Calculated properties

Formula  Symmetry  Method  Result
GaCo₈Fe₄Mn₃  Pm3̄m, #221  r²SCAN  shear modulus 119 GPa; Young's modulus 297 GPa
Sr6NiIn2  P-62m  r²SCAN  magnetic moment 0.0 μB/atom